DFT results

PET-MAD, harmonic, on a structure that the potential relaxed and DFT didn't gives TlAg5CdSe4 [Cm] (element: Tl) a one-dimensional root-mean-square displacement of thallium at 298 K (MLIP) of 0.214 angstrom.